Relaxed structures from a DFT study of Re on Hf's site in HfZrO4 (P-1)

They can include metastable forms and reference structures, such as a clean host or a free molecule. Learned potentials proposed many of the starting structures, and made any amorphous part.

A periodic cell (Hf11O48ReZr12, charge +3), relaxed in r2SCAN with forces of up to 0.16 eV/Å left:
72
Lattice="-6.0065 5.1987 -5.2178 -6.0416 -5.2094 -5.2139 -3.3502 0.0228 10.493" pbc="T T T"
O -8.552 -0.857 -7.068
Zr -10.294 0.176 -6.671
Hf -7.388 -2.342 -6.324
Hf -7.356 2.786 -6.31
O -9.079 1.706 -6.041
O -10.919 -1.29 -5.3
O -11.407 1.257 -5.091
O -6.244 1.263 -5.121
O -6.153 -3.851 -4.977
O -8.121 -1.706 -4.456
O -8.117 3.45 -4.423
Hf -9.823 -2.812 -4.085
Hf -9.828 2.386 -4.14
Zr -12.053 -0.235 -3.661
Zr -6.936 -0.201 -3.725
O -8.646 0.868 -3.429
O -5.236 -1.513 -2.888
O -10.458 -1.355 -2.68
O -5.318 3.845 -2.704
O -5.779 -3.821 -2.524
O -5.795 1.319 -2.482
O -10.941 1.362 -2.47
O -7.555 -0.875 -1.811
O -2.517 -0.905 -1.826
O -7.633 4.311 -1.771
O -12.757 -0.845 -1.724
Zr -14.497 0.171 -1.472
Zr -9.343 0.217 -1.502
Zr -4.193 0.255 -1.484
Hf -6.456 2.791 -1.053
Hf -6.503 -2.412 -1.022
O -8.187 1.736 -0.766
O -2.996 1.712 -0.772
O -8.181 -3.489 -0.738
O -4.909 -1.279 -0.154
O -9.994 -1.263 -0.063
O -10.54 1.294 0.139
O -5.339 1.297 0.15
O -7.21 -1.733 0.841
O -7.221 3.481 0.83
O -12.363 -1.675 0.855
Hf -8.917 -2.813 1.15
Hf -8.928 2.394 1.127
Zr -11.078 -0.229 1.531
Zr -6.018 -0.2 1.54
Zr -0.937 -0.266 1.559
O -7.754 0.888 1.84
O -2.598 0.907 1.845
O -12.972 1.023 1.764
O -7.749 -4.293 1.894
O -4.438 -1.352 2.506
O -9.578 -1.349 2.545
O -9.539 3.868 2.547
O -10.079 1.365 2.749
O -10.094 -3.862 2.821
O -4.92 1.36 2.773
O -6.736 -0.87 3.487
Zr -3.362 0.228 3.744
Zr -8.438 0.25 3.747
Hf -5.551 -2.391 4.111
Hf -5.543 2.829 4.183
O -7.377 -3.371 4.545
O -7.271 1.775 4.469
O -9.086 -1.328 5.172
O -4.133 -1.272 5.175
O -9.157 3.963 5.17
O -4.458 1.314 5.402
O -6.521 -1.792 6.113
Re -8.037 -2.822 6.365
Hf -8.029 2.416 6.355
Zr -5.112 -0.149 6.827
O -6.853 0.889 7.06

A periodic cell (Hf11O48ReZr12, charge +1, atomic moments summing to 1.9 μB), relaxed in r2SCAN with forces of up to 0.19 eV/Å left:
72
Lattice="-6.0065 5.1987 -5.2178 -6.0416 -5.2094 -5.2139 -3.3502 0.0228 10.493" pbc="T T T"
O -8.541 -0.869 -7.026
Zr -10.259 0.221 -6.728
Hf -7.371 -2.386 -6.311
Hf -7.348 2.793 -6.308
O -9.062 1.725 -6.008
O -10.921 -1.282 -5.316
O -6.241 -3.901 -5.075
O -6.248 1.247 -5.109
O -11.397 1.273 -5.107
O -8.115 -1.728 -4.428
O -8.099 3.454 -4.407
Hf -9.831 -2.813 -4.108
Hf -9.813 2.38 -4.117
Zr -12.049 -0.224 -3.671
Zr -6.907 -0.241 -3.696
O -8.642 0.87 -3.407
O -5.277 -1.408 -2.753
O -10.464 -1.352 -2.694
O -5.32 3.85 -2.722
O -5.797 -3.792 -2.572
O -5.812 1.343 -2.481
O -10.959 1.363 -2.459
O -7.606 -0.871 -1.781
O -2.499 -0.883 -1.792
O -7.613 4.339 -1.773
O -12.772 -0.867 -1.746
Zr -14.51 0.2 -1.469
Zr -9.356 0.226 -1.491
Zr -4.224 0.224 -1.501
Hf -6.467 -2.382 -1.057
Hf -6.447 2.815 -1.066
O -8.174 -3.47 -0.761
O -8.176 1.748 -0.77
O -3.025 1.73 -0.791
O -10.026 -1.265 -0.072
O -4.898 -1.276 -0.103
O -5.356 1.287 0.14
O -10.503 1.292 0.151
O -7.221 -1.721 0.827
O -7.215 3.487 0.827
O -12.36 -1.719 0.853
Hf -8.936 -2.803 1.134
Hf -8.919 2.391 1.129
Zr -6.015 -0.217 1.548
Zr -0.907 -0.236 1.524
Zr -11.16 -0.201 1.551
O -12.911 0.942 1.832
O -7.744 0.891 1.844
O -2.617 0.891 1.82
O -7.75 -4.282 1.879
O -4.434 -1.355 2.525
O -9.583 -1.346 2.549
O -9.55 3.861 2.538
O -10.091 -3.852 2.79
O -10.057 1.366 2.769
O -4.924 1.364 2.764
O -6.75 -0.893 3.473
Zr -8.461 0.232 3.748
Zr -3.346 0.235 3.735
Hf -5.566 -2.388 4.166
Hf -5.556 2.828 4.175
O -7.276 1.751 4.466
O -7.326 -3.45 4.566
O -9.089 -1.319 5.19
O -4.076 -1.273 5.157
O -9.138 3.939 5.157
O -4.46 1.295 5.384
O -6.432 -1.757 6.113
Re -8.065 -2.806 6.334
Hf -8.033 2.404 6.358
Zr -5.148 -0.198 6.799
O -6.857 0.903 7.071

A periodic cell (Hf11O48ReZr12, charge -1), relaxed in r2SCAN with forces of up to 0.11 eV/Å left:
72
Lattice="-6.0065 5.1987 -5.2178 -6.0416 -5.2094 -5.2139 -3.3502 0.0228 10.493" pbc="T T T"
O -8.546 -0.862 -7.01
Zr -10.249 0.263 -6.749
Hf -7.371 -2.392 -6.312
Hf -7.345 2.821 -6.29
O -9.056 1.755 -5.989
O -10.949 -1.264 -5.323
O -6.394 -3.914 -5.164
O -11.384 1.296 -5.08
O -6.258 1.269 -5.094
O -8.153 -1.719 -4.435
O -8.084 3.474 -4.386
Hf -9.844 -2.808 -4.133
Hf -9.79 2.388 -4.094
Zr -6.877 -0.293 -3.69
Zr -12.06 -0.211 -3.675
O -8.635 0.871 -3.391
O -10.483 -1.35 -2.709
O -5.295 -1.33 -2.652
O -5.321 3.857 -2.722
O -5.884 -3.834 -2.505
O -5.835 1.367 -2.474
O -10.964 1.36 -2.444
O -12.783 -0.867 -1.754
O -7.658 -0.915 -1.79
O -2.492 -0.851 -1.769
O -7.633 4.335 -1.779
Zr -14.528 0.242 -1.458
Zr -9.364 0.225 -1.492
Zr -4.255 0.215 -1.5
Hf -6.46 -2.382 -1.05
Hf -6.459 2.836 -1.073
O -8.183 -3.478 -0.758
O -8.176 1.739 -0.767
O -3.078 1.77 -0.822
O -10.042 -1.275 -0.092
O -4.901 -1.266 -0.059
O -5.385 1.286 0.141
O -10.497 1.287 0.157
O -7.244 -1.711 0.827
O -7.229 3.496 0.829
O -12.353 -1.755 0.859
Hf -8.969 -2.802 1.121
Hf -8.932 2.393 1.131
Zr -0.867 -0.173 1.514
Zr -11.209 -0.186 1.567
Zr -6.029 -0.221 1.558
O -7.753 0.897 1.843
O -2.646 0.892 1.809
O -7.761 -4.277 1.866
O -12.888 0.878 1.863
O -4.446 -1.354 2.54
O -9.585 -1.34 2.54
O -9.556 3.862 2.541
O -10.103 -3.831 2.747
O -10.059 1.378 2.786
O -4.945 1.364 2.759
O -6.765 -0.887 3.467
Zr -3.352 0.234 3.726
Zr -8.493 0.232 3.76
Hf -5.605 -2.387 4.214
Hf -5.576 2.83 4.171
O -7.34 -3.468 4.529
O -7.294 1.754 4.459
O -4.047 -1.277 5.148
O -9.143 -1.251 5.155
O -9.118 3.948 5.164
O -4.479 1.281 5.361
O -6.383 -1.741 6.107
Re -8.141 -2.81 6.327
Hf -8.046 2.404 6.366
Zr -5.178 -0.229 6.781
O -6.89 0.89 7.064

A periodic cell (Hf11O48ReZr12, charge -1, atomic moments summing to 1.9 μB), relaxed in r2SCAN with forces of up to 0.10 eV/Å left:
72
Lattice="-6.0065 5.1987 -5.2178 -6.0416 -5.2094 -5.2139 -3.3502 0.0228 10.493" pbc="T T T"
O -8.564 -0.863 -7.023
Zr -10.287 0.26 -6.723
Hf -7.384 -2.388 -6.311
Hf -7.354 2.823 -6.283
O -9.066 1.75 -5.985
O -10.953 -1.266 -5.315
O -6.38 -3.904 -5.134
O -6.264 1.269 -5.092
O -11.37 1.301 -5.019
O -8.146 -1.721 -4.429
O -8.088 3.482 -4.392
Hf -9.853 -2.813 -4.128
Hf -9.785 2.388 -4.09
Zr -6.9 -0.278 -3.682
Zr -12.066 -0.209 -3.661
O -8.628 0.871 -3.385
O -10.478 -1.353 -2.701
O -5.343 -1.443 -2.706
O -5.324 3.819 -2.714
O -5.837 1.327 -2.471
O -10.938 1.364 -2.434
O -5.986 -3.999 -2.304
O -7.646 -0.906 -1.776
O -2.5 -0.863 -1.783
O -7.675 4.282 -1.788
O -12.778 -0.852 -1.739
Zr -9.362 0.219 -1.477
Zr -4.253 0.197 -1.511
Zr -14.532 0.237 -1.446
Hf -6.468 -2.422 -1.055
Hf -6.465 2.821 -1.071
O -8.174 1.725 -0.757
O -3.085 1.755 -0.823
O -8.22 -3.457 -0.749
O -10.053 -1.262 -0.079
O -4.907 -1.273 -0.084
O -5.381 1.28 0.139
O -10.502 1.302 0.16
O -7.242 -1.726 0.842
O -7.212 3.478 0.837
O -12.37 -1.737 0.861
Hf -8.971 -2.792 1.134
Hf -8.935 2.402 1.133
Zr -6.041 -0.221 1.543
Zr -0.859 -0.169 1.54
Zr -11.234 -0.17 1.575
O -7.789 -4.307 1.844
O -7.76 0.894 1.831
O -2.64 0.898 1.81
O -12.921 0.948 1.862
O -9.603 -1.326 2.537
O -4.452 -1.344 2.528
O -9.538 3.871 2.556
O -10.099 -3.821 2.767
O -10.063 1.39 2.785
O -4.947 1.37 2.753
O -6.756 -0.864 3.465
Zr -3.343 0.247 3.725
Zr -8.49 0.25 3.747
Hf -5.543 -2.352 4.172
Hf -5.574 2.834 4.174
O -7.293 -3.443 4.418
O -7.3 1.771 4.452
O -3.981 -1.257 5.137
O -9.147 -1.23 5.127
O -9.124 3.952 5.172
O -4.494 1.3 5.367
O -6.275 -1.704 6.07
Re -8.021 -2.73 6.164
Hf -8.048 2.395 6.368
Zr -5.139 -0.206 6.781
O -6.897 0.871 7.057

A periodic cell (Hf11O48ReZr12, charge -3), relaxed in r2SCAN with forces of up to 0.42 eV/Å left:
72
Lattice="-6.0065 5.1987 -5.2178 -6.0416 -5.2094 -5.2139 -3.3502 0.0228 10.493" pbc="T T T"
O -8.538 -0.832 -7.06
Zr -10.255 0.302 -6.721
Hf -7.321 2.867 -6.287
O -9.026 1.768 -5.968
O -10.934 -1.23 -5.314
O -6.576 -3.917 -5.146
O -6.253 1.262 -5.094
O -11.338 1.343 -4.998
O -8.133 -1.675 -4.473
O -8.068 3.527 -4.406
Hf -9.812 -2.793 -4.149
Hf -9.751 2.412 -4.068
Zr -6.87 -0.286 -3.669
Zr -12.038 -0.191 -3.637
O -8.561 0.924 -3.36
O -10.451 -1.337 -2.728
O -5.285 3.846 -2.707
O -5.394 -1.34 -2.638
O -5.82 1.372 -2.482
O -10.858 1.365 -2.435
O -5.99 -3.987 -2.261
O -12.84 -1.048 -1.889
O -7.716 -0.967 -1.815
O -2.509 -0.853 -1.777
O -7.68 4.268 -1.83
Zr -4.258 0.202 -1.519
Zr -9.326 0.252 -1.46
Zr -14.435 0.36 -1.32
Hf -6.452 -2.392 -1.057
Hf -6.431 2.868 -1.085
O -3.095 1.803 -0.857
O -8.184 -3.506 -0.696
O -8.071 1.707 -0.737
O -12.674 1.072 -0.552
O -10.079 -1.264 -0.112
O -4.889 -1.256 -0.066
O -5.356 1.305 0.141
O -10.32 1.304 0.215
O -7.236 3.603 0.747
O -12.37 -1.737 0.838
O -7.27 -1.644 0.792
Hf -8.966 -2.793 1.14
Hf -8.887 2.447 1.15
Zr -6.015 -0.212 1.546
Zr -11.269 -0.124 1.507
Zr -0.811 -0.134 1.544
O -2.624 0.939 1.832
O -12.964 0.945 1.884
O -7.693 0.977 1.883
O -7.67 -4.138 1.979
O -9.591 -1.289 2.495
O -4.446 -1.32 2.514
O -9.568 3.889 2.549
O -10.111 -3.811 2.708
O -10.05 1.406 2.802
O -4.929 1.371 2.755
O -6.775 -0.893 3.42
Zr -3.345 0.229 3.726
Zr -8.499 0.257 3.736
Hf -10.689 -2.353 4.136
Hf -5.576 2.827 4.147
Hf -5.66 -2.406 4.243
O -7.266 1.701 4.498
O -9.103 -1.251 5.131
O -3.992 -1.275 5.127
O -9.086 3.935 5.185
O -4.479 1.275 5.361
Re -7.99 -2.975 5.734
O -6.279 -1.795 6.101
Hf -8.04 2.397 6.366
Zr -5.143 -0.239 6.774
O -6.89 0.858 7.052

A periodic cell (Hf11O48ReZr12, atomic moments summing to 2.9 μB), relaxed in r2SCAN with forces of up to 0.26 eV/Å left:
72
Lattice="-6.0065 5.1987 -5.2178 -6.0416 -5.2094 -5.2139 -3.3502 0.0228 10.493" pbc="T T T"
O -8.554 -0.865 -7.041
Zr -10.291 0.25 -6.718
Hf -7.381 -2.379 -6.317
Hf -7.341 2.812 -6.292
O -9.053 1.736 -6.001
O -10.927 -1.273 -5.314
O -6.242 -3.881 -5.07
O -6.244 1.255 -5.105
O -11.358 1.293 -5.025
O -8.116 -1.724 -4.441
O -8.075 3.471 -4.405
Hf -9.833 -2.817 -4.117
Hf -9.773 2.384 -4.102
Zr -6.892 -0.262 -3.68
Zr -12.044 -0.218 -3.664
O -8.612 0.869 -3.393
O -5.317 -1.479 -2.748
O -10.455 -1.356 -2.696
O -5.312 3.809 -2.714
O -5.812 1.315 -2.477
O -10.918 1.361 -2.444
O -5.978 -4.008 -2.304
O -7.613 -0.9 -1.777
O -2.487 -0.876 -1.793
O -7.663 4.275 -1.785
O -12.762 -0.864 -1.745
Zr -14.5 0.213 -1.459
Zr -9.341 0.216 -1.48
Zr -4.225 0.197 -1.509
Hf -6.457 -2.43 -1.059
Hf -6.446 2.814 -1.072
O -8.158 1.725 -0.756
O -3.039 1.736 -0.81
O -8.208 -3.453 -0.746
O -10.036 -1.257 -0.069
O -4.892 -1.28 -0.102
O -5.35 1.281 0.135
O -10.492 1.307 0.157
O -7.221 -1.727 0.838
O -7.198 3.479 0.829
O -12.362 -1.721 0.852
Hf -8.941 -2.789 1.139
Hf -8.916 2.402 1.13
Zr -6.016 -0.221 1.537
Zr -11.204 -0.176 1.557
Zr -0.858 -0.194 1.551
O -7.739 0.896 1.831
O -2.615 0.896 1.81
O -12.956 0.972 1.823
O -7.766 -4.303 1.853
O -9.593 -1.327 2.54
O -4.429 -1.347 2.516
O -9.528 3.873 2.548
O -10.079 -3.833 2.795
O -10.056 1.384 2.769
O -4.925 1.366 2.756
O -6.738 -0.876 3.463
Zr -3.325 0.247 3.725
Zr -8.462 0.252 3.73
Hf -5.508 -2.358 4.141
Hf -5.55 2.83 4.172
O -7.252 -3.455 4.446
O -7.275 1.762 4.456
O -9.088 -1.268 5.144
O -3.992 -1.254 5.142
O -9.114 3.951 5.165
O -4.475 1.308 5.383
O -6.286 -1.705 6.069
Re -7.964 -2.704 6.165
Hf -8.033 2.393 6.361
Zr -5.107 -0.18 6.794
O -6.862 0.88 7.059

A periodic cell (Hf11O48ReZr12, charge +2, atomic moments summing to 1 μB), relaxed in r2SCAN with forces of up to 0.29 eV/Å left:
72
Lattice="-6.0065 5.1987 -5.2178 -6.0416 -5.2094 -5.2139 -3.3502 0.0228 10.493" pbc="T T T"
O -8.546 -0.866 -7.056
Zr -10.276 0.19 -6.683
Hf -7.378 -2.362 -6.314
Hf -7.346 2.792 -6.308
O -9.064 1.712 -6.029
O -10.919 -1.292 -5.307
O -11.394 1.262 -5.097
O -6.237 1.26 -5.114
O -6.179 -3.872 -5.029
O -8.122 -1.713 -4.442
O -8.106 3.457 -4.418
Hf -9.824 -2.816 -4.099
Hf -9.811 2.379 -4.127
Zr -12.047 -0.23 -3.665
Zr -6.901 -0.235 -3.717
O -8.632 0.87 -3.418
O -5.222 -1.438 -2.831
O -10.458 -1.353 -2.687
O -5.314 3.855 -2.712
O -5.78 -3.807 -2.547
O -5.797 1.334 -2.484
O -10.944 1.363 -2.462
O -7.57 -0.875 -1.801
O -2.5 -0.893 -1.811
O -7.62 4.324 -1.774
O -12.764 -0.859 -1.741
Zr -14.505 0.186 -1.476
Zr -9.34 0.223 -1.504
Zr -4.205 0.236 -1.5
Hf -6.448 2.801 -1.062
Hf -6.472 -2.395 -1.049
O -8.166 -3.482 -0.751
O -8.175 1.742 -0.768
O -3 1.711 -0.768
O -10.002 -1.266 -0.071
O -4.898 -1.28 -0.131
O -10.515 1.292 0.147
O -5.346 1.289 0.143
O -12.368 -1.665 0.841
O -7.211 -1.726 0.825
O -7.217 3.487 0.824
Hf -8.918 -2.812 1.139
Hf -8.917 2.392 1.127
Zr -11.096 -0.224 1.535
Zr -6.014 -0.212 1.541
Zr -0.919 -0.246 1.543
O -7.746 0.89 1.843
O -2.599 0.902 1.838
O -12.954 0.994 1.811
O -7.738 -4.282 1.889
O -4.43 -1.353 2.514
O -9.575 -1.345 2.538
O -9.539 3.864 2.539
O -10.084 -3.853 2.807
O -10.068 1.364 2.76
O -4.918 1.363 2.767
O -6.741 -0.886 3.472
Zr -3.348 0.235 3.738
Zr -8.446 0.24 3.751
Hf -5.551 -2.384 4.138
Hf -5.545 2.832 4.176
O -7.264 1.759 4.473
O -7.346 -3.407 4.562
O -9.101 -1.317 5.169
O -4.103 -1.272 5.164
O -9.145 3.957 5.162
O -4.452 1.307 5.392
O -6.497 -1.734 6.105
Re -8.024 -2.834 6.353
Hf -8.026 2.415 6.358
Zr -5.134 -0.171 6.812
O -6.83 0.938 7.082

A periodic cell (Hf11O48ReZr12, charge -2, atomic moments summing to 1 μB), relaxed in r2SCAN with forces of up to 0.17 eV/Å left:
72
Lattice="-6.0065 5.1987 -5.2178 -6.0416 -5.2094 -5.2139 -3.3502 0.0228 10.493" pbc="T T T"
O -8.545 -0.828 -7.029
Zr -10.277 0.282 -6.737
Hf -7.385 -2.375 -6.315
Hf -7.329 2.851 -6.282
O -9.053 1.767 -6
O -10.951 -1.228 -5.311
O -6.618 -3.945 -5.127
O -6.258 1.265 -5.095
O -11.366 1.325 -5.025
O -8.153 -1.691 -4.433
O -8.078 3.496 -4.394
Hf -9.851 -2.79 -4.133
Hf -9.769 2.397 -4.098
Zr -6.88 -0.275 -3.67
Zr -12.078 -0.18 -3.639
O -8.601 0.9 -3.381
O -5.392 -1.374 -2.673
O -10.473 -1.331 -2.703
O -5.301 3.843 -2.697
O -10.889 1.391 -2.455
O -5.84 1.369 -2.474
O -5.959 -3.956 -2.322
O -7.676 -0.898 -1.767
O -2.515 -0.853 -1.776
O -7.661 4.312 -1.768
O -12.788 -0.863 -1.742
Zr -9.352 0.241 -1.476
Zr -4.267 0.206 -1.521
Hf -6.447 -2.386 -1.062
Hf -6.451 2.849 -1.061
O -3.131 1.809 -0.851
O -8.21 -3.43 -0.755
O -8.155 1.749 -0.75
O -4.893 -1.252 -0.07
O -10.058 -1.249 -0.08
O -5.388 1.295 0.142
O -10.45 1.317 0.173
O -7.238 -1.7 0.841
O -12.347 -1.758 0.875
O -7.194 3.49 0.853
Hf -8.971 -2.791 1.131
Hf -8.916 2.425 1.157
Zr -6.029 -0.206 1.547
Zr -11.213 -0.161 1.561
Zr -0.85 -0.156 1.554
O -7.794 -4.281 1.84
O -12.928 0.887 1.795
O -7.748 0.907 1.846
O -2.658 0.922 1.825
O -9.578 -1.318 2.536
O -4.421 -1.315 2.527
O -9.568 3.876 2.574
O -10.112 -3.8 2.752
O -10.053 1.392 2.794
O -4.956 1.392 2.756
O -6.733 -0.847 3.471
Zr -3.335 0.281 3.729
Zr -8.485 0.25 3.753
Zr -8.52 -4.847 3.865
Hf -5.475 -2.313 4.171
Hf -5.584 2.857 4.169
O -7.049 -3.529 4.299
O -7.3 1.774 4.457
O -9.131 -1.247 5.135
O -3.934 -1.232 5.164
O -9.101 3.942 5.196
O -4.494 1.295 5.365
Re -8.061 -2.923 5.918
O -6.284 -1.757 6.047
Hf -8.046 2.415 6.37
Zr -5.162 -0.231 6.785
O -6.906 0.859 7.044

A periodic cell (Hf11O48ReZr12, charge -2, atomic moments summing to 1 μB), relaxed in r2SCAN with forces of up to 0.22 eV/Å left:
72
Lattice="-6.0065 5.1987 -5.2178 -6.0416 -5.2094 -5.2139 -3.3502 0.0228 10.493" pbc="T T T"
O -8.522 -0.827 -7.022
Zr -10.266 0.259 -6.759
Hf -7.393 -2.393 -6.339
Hf -7.326 2.82 -6.297
O -9.052 1.75 -6.016
O -10.944 -1.24 -5.321
O -6.65 -3.987 -5.182
O -6.247 1.21 -5.109
O -11.373 1.301 -5.073
O -8.143 -1.713 -4.435
O -8.059 3.461 -4.394
Hf -9.838 -2.806 -4.138
Hf -9.767 2.384 -4.113
Zr -6.878 -0.292 -3.675
Zr -12.067 -0.199 -3.656
O -8.604 0.879 -3.395
O -10.474 -1.35 -2.712
O -5.28 3.86 -2.712
O -5.408 -1.257 -2.584
O -5.865 -3.842 -2.451
O -10.907 1.373 -2.479
O -5.837 1.4 -2.491
O -7.713 -0.927 -1.777
O -2.506 -0.866 -1.773
O -7.611 4.342 -1.764
O -12.769 -0.862 -1.733
Zr -9.359 0.225 -1.494
Zr -4.268 0.195 -1.521
Hf -6.434 -2.366 -1.061
Hf -6.445 2.839 -1.07
O -3.136 1.821 -0.863
O -8.182 -3.448 -0.773
O -8.16 1.746 -0.77
O -10.047 -1.273 -0.086
O -4.872 -1.268 -0.041
O -10.459 1.287 0.15
O -5.386 1.279 0.134
O -7.224 -1.72 0.845
O -12.323 -1.804 0.88
O -7.184 3.454 0.859
Hf -8.96 -2.829 1.116
Hf -8.91 2.394 1.147
Zr -0.828 -0.166 1.525
Zr -11.171 -0.203 1.551
Zr -6.016 -0.218 1.555
O -7.79 -4.329 1.803
O -12.894 0.802 1.766
O -7.75 0.873 1.841
O -2.648 0.902 1.813
O -9.556 -1.35 2.533
O -4.4 -1.338 2.534
O -9.573 3.838 2.56
O -10.101 -3.824 2.729
O -4.944 1.375 2.746
O -10.044 1.354 2.784
O -6.695 -0.828 3.489
Zr -3.325 0.265 3.725
Zr -8.52 -4.894 3.833
Zr -8.474 0.197 3.763
O -7.138 -3.438 4.215
Hf -5.48 -2.335 4.173
Hf -5.58 2.828 4.166
O -7.303 1.757 4.444
O -9.119 -1.354 5.143
O -3.937 -1.253 5.16
O -9.099 3.89 5.177
O -4.484 1.268 5.349
Re -8.104 -3.132 5.933
O -6.286 -1.845 6.068
Hf -8.039 2.4 6.36
Zr -5.185 -0.28 6.77
O -6.906 0.83 7.031

A periodic cell (Hf11O48ReZr12, charge -3), relaxed in r2SCAN with forces of up to 0.37 eV/Å left:
72
Lattice="-6.0065 5.1987 -5.2178 -6.0416 -5.2094 -5.2139 -3.3502 0.0228 10.493" pbc="T T T"
O -8.542 -0.84 -7.054
Zr -10.251 0.298 -6.698
Hf -7.319 2.869 -6.277
O -9.021 1.763 -5.951
O -10.937 -1.235 -5.302
O -6.575 -3.906 -5.118
O -6.252 1.276 -5.084
O -11.334 1.342 -4.98
O -8.147 -1.67 -4.467
O -8.074 3.532 -4.404
Hf -9.819 -2.794 -4.136
Hf -9.75 2.41 -4.055
Zr -6.867 -0.292 -3.673
Zr -12.044 -0.187 -3.622
O -8.567 0.924 -3.349
O -5.391 -1.42 -2.71
O -10.451 -1.334 -2.718
O -5.29 3.828 -2.696
O -5.818 1.346 -2.47
O -10.863 1.37 -2.413
O -5.992 -4.021 -2.231
O -12.836 -1.036 -1.871
O -7.69 -0.956 -1.805
O -2.508 -0.854 -1.77
O -7.69 4.257 -1.824
Zr -4.247 0.208 -1.515
Zr -9.326 0.255 -1.451
Hf -6.455 -2.405 -1.061
Hf -6.433 2.863 -1.075
O -3.095 1.79 -0.845
O -8.182 -3.513 -0.684
O -8.071 1.704 -0.726
O -12.689 1.077 -0.514
O -10.075 -1.266 -0.109
O -4.904 -1.257 -0.096
O -10.32 1.301 0.225
O -5.358 1.306 0.153
O -12.374 -1.73 0.843
O -7.271 -1.645 0.794
O -7.239 3.609 0.756
Hf -8.965 -2.788 1.15
Hf -8.89 2.448 1.157
Zr -6.022 -0.214 1.544
Zr -11.279 -0.117 1.514
Zr -0.815 -0.137 1.556
O -2.621 0.947 1.85
O -12.963 0.964 1.915
O -7.692 0.981 1.887
O -7.668 -4.125 2.007
O -9.596 -1.284 2.496
O -4.447 -1.306 2.497
O -9.563 3.89 2.558
O -10.104 -3.806 2.731
O -10.051 1.409 2.809
O -4.931 1.375 2.764
O -6.782 -0.901 3.424
Zr -3.35 0.226 3.732
Zr -8.5 0.264 3.738
Zr -8.431 -4.83 3.926
Hf -10.689 -2.349 4.145
Hf -5.575 2.831 4.156
Hf -5.678 -2.407 4.264
O -7.264 1.703 4.505
O -3.998 -1.278 5.131
O -9.126 -1.225 5.118
O -9.087 3.944 5.198
O -4.473 1.278 5.374
Re -7.988 -2.941 5.783
O -6.269 -1.782 6.13
Hf -8.038 2.395 6.375
Zr -5.129 -0.232 6.787
O -6.883 0.863 7.062

A periodic cell (Hf11O48ReZr12, charge -3), relaxed in r2SCAN with forces of up to 0.20 eV/Å left:
72
Lattice="-6.0065 5.1987 -5.2178 -6.0416 -5.2094 -5.2139 -3.3502 0.0228 10.493" pbc="T T T"
O -8.514 -0.844 -6.988
Zr -10.246 0.272 -6.71
Hf -7.322 -2.398 -6.332
Hf -7.31 2.823 -6.268
O -9.031 1.763 -5.967
O -10.916 -1.259 -5.304
O -6.417 -3.965 -5.213
O -6.226 1.225 -5.083
O -11.336 1.3 -5.018
O -8.088 -1.735 -4.419
O -8.028 3.467 -4.356
Hf -9.792 -2.828 -4.127
Hf -9.754 2.406 -4.054
Zr -6.842 -0.304 -3.653
Zr -12.029 -0.215 -3.672
O -8.601 0.871 -3.371
O -10.432 -1.369 -2.702
O -5.262 3.844 -2.7
O -5.381 -1.303 -2.574
O -5.808 1.378 -2.469
O -10.944 1.348 -2.426
O -5.932 -3.951 -2.317
O -7.68 -0.915 -1.75
O -12.688 -0.791 -1.703
O -2.458 -0.844 -1.738
O -7.605 4.309 -1.74
Zr -14.476 0.241 -1.48
Zr -9.358 0.23 -1.475
Zr -4.233 0.175 -1.511
Hf -6.428 2.82 -1.054
Hf -6.444 -2.398 -1.047
O -8.219 -3.424 -0.778
O -8.134 1.726 -0.758
O -3.064 1.794 -0.844
O -10.023 -1.285 -0.071
O -4.863 -1.283 -0.047
O -5.331 1.257 0.143
O -10.443 1.27 0.176
O -12.319 -1.78 0.892
O -7.18 -1.771 0.904
O -7.126 3.377 0.892
Hf -8.912 2.391 1.137
Hf -8.915 -2.839 1.162
Zr -0.78 -0.151 1.538
O -7.845 -4.509 1.639
Zr -11.196 -0.191 1.573
Zr -5.978 -0.225 1.585
O -7.75 0.835 1.828
O -2.591 0.886 1.805
O -12.883 0.9 1.899
O -9.588 -1.321 2.531
O -4.375 -1.316 2.499
O -9.526 3.835 2.58
O -10.128 -3.834 2.702
O -4.902 1.38 2.744
O -10.029 1.373 2.805
O -6.611 -0.708 3.578
O -7.667 -3.089 3.693
Zr -3.334 0.203 3.744
Zr -8.448 0.224 3.766
Hf -5.527 2.821 4.176
Hf -5.758 -2.461 4.291
O -7.301 1.825 4.428
O -9.079 -1.29 5.143
O -3.938 -1.277 5.162
O -9.084 3.903 5.198
O -4.485 1.278 5.343
Re -7.839 -3.055 5.781
O -6.196 -1.851 6.208
Hf -8.022 2.401 6.373
Zr -5.114 -0.251 6.772
O -6.896 0.813 7.017
